| formula | symmetry | system | method | remark | result | expt. |
|---|---|---|---|---|---|---|
| InAg | C2/m | -1.5% biaxial strain in the (001) plane | DFT (LDA) | - | DOS near E_F (about ±0.2 eV) 0.302 states/eV per atom; average electron speed at the Fermi level 11.90 10⁵ m/s; mean in-plane normal stress in the tension-positive convention -1.693 GPa | - |
| indium monobismuthide (InBi) | Fm-3m | - | DFT-r2SCAN | - | DOS near E_F (about ±0.2 eV) 0.616 states/eV per atom; average electron speed at the Fermi level 11.05 10⁵ m/s | - |
| Co2Au2In3Al3 | Pm | +1.2% biaxial strain in the (001) plane | DFT-PBE | doubtful | DOS near E_F (about ±0.2 eV) 0.342 states/eV per atom | - |
| Fe3Co7 | P3m1 | - | DFT-PBE | - | DOS near E_F (about ±0.2 eV) 1.102 states/eV per atom; spin polarization near the Fermi level -61.29 %; largest single-site spin moment (m_max) 2.407 Bohr magnetons | - |
| CaPd5 | P6/mmm | - | DFT-PBE | - | DOS near E_F (about ±0.2 eV) 0.877 states/eV per atom | - |
| CuRuLa2Sb4 | P-4m2 | -1% biaxial strain in the (100) plane | DFT-PBEsol | - | DOS near E_F (about ±0.2 eV) 0.724 states/eV per atom; largest single-site spin moment (m_max) 0.000 Bohr magnetons | - |
| PbSiSe2Te | - | sheet | rVV10 | - | DOS near E_F (about ±0.2 eV) 0.375 states/eV per atom | - |
| ordered Hf0.5Ti0.5Si2 | Amm2 | - | r2SCAN+rVV10 | - | DOS near E_F (about ±0.2 eV) 0.210 states/eV per atom | - |
| SnCuAg2 | P-6m2 | at 4 GPa | DFT-PBEsol | - | DOS near E_F (about ±0.2 eV) 0.313 states/eV per atom | - |
| ThNi2 | Fd-3m | - | DFT-PBEsol | - | DOS near E_F (about ±0.2 eV) 0.966 states/eV per atom; VRH shear modulus G 47.16 GPa; Hill-averaged Young's modulus 127.8 GPa; C11 196.3 GPa; C12 122.6 GPa; C44 55.61 GPa | - |
| Si3C | R3m | - | DFT-PBE | - | DOS near E_F (about ±0.2 eV) 0.187 states/eV per atom; average electron speed at the Fermi level 6.433 10⁵ m/s | - |
| α′-InAg3 | - | - | WC | doubtful | DOS near E_F (about ±0.2 eV) 0.318 states/eV per atom | - |
| HfMoN2 | P-6m2 | - | BLYP | - | DOS near E_F (about ±0.2 eV) 0.653 states/eV per atom | - |
| antiperovskite AlSc3C | - | - | SCAN | doubtful | DOS near E_F (about ±0.2 eV) 0.132 states/eV per atom | - |
| body-centered cubic vanadium metal | - | - | DFT-PBEsol | - | DOS near E_F (about ±0.2 eV) 1.709 states/eV per atom; average electron speed at the Fermi level 4.091 10⁵ m/s; VRH shear modulus G 35.32 GPa; Hill-averaged Young's modulus 100.0 GPa; C11 291.2 GPa; C12 151.6 GPa | shear modulus = 46.7 GPa (A2), Young's modulus = 136 GPa, C11 = 229 GPa (bcc), C12 = 118.7 GPa (single crystal, 298 K, adiabatic) |
| iron monoarsenide (FeAs) | P63/mmc | - | DFT-PBE | - | DOS near E_F (about ±0.2 eV) 0.855 states/eV per atom; average electron speed at the Fermi level 3.416 10⁵ m/s; spin polarization near the Fermi level -31.91 %; largest single-site spin moment (m_max) 0.947 Bohr magnetons | FeAs (MnP type, Pnma): ordered moment = 0.5 μB (for Fe, double-helical magnetic order) |